Simulation summary

[optB88-vdW//r2SCAN+rVV10] α-cristobalite SiO2(101) with 4.9 Si-H per nm², reaction Mo(PhEt)2 → Mo(PhEt)* + PhEt (Mo(PhEt)2 = bis(ethylbenzene)molybdenum), 1.63 nm² cell (remark: not checked against measurements): overall energy change of reaction from isolated reactants to isolated products = 1.50 eV